At the r2SCAN level, La2Rh4Sn3Bi (P-4m2) shows a Sn 5s electron count per atom (filled states) of 1.3, a barycentre of the filled part of the Sn 5s band referenced to the Fermi energy of -7.93 eV, a Sn 5p electron count per atom (filled states) of 2.6, a barycentre of the filled part of the Sn 5p band referenced to the Fermi energy of -3.07 eV, a Bi 6s electron count per atom (filled states) of 1.6 and a barycentre of the filled part of the Bi 6s band referenced to the Fermi energy of -11.69 eV.

At the r2SCAN level, TlBS2 (R-3m) shows a Tl 6s electron count per atom (filled states) of 1.9, a centroid of the occupied Tl 6s PDOS (E$_{VBM}$ = 0) of -4.13 eV, a Tl 6p electron count per atom (filled states) of 0.9, a B 2p electron count per atom (filled states) of 2.3, a S 3p electron count per atom (filled states) of 4.3 and a centroid of the occupied S 3p PDOS (E$_{VBM}$ = 0) of -2.66 eV.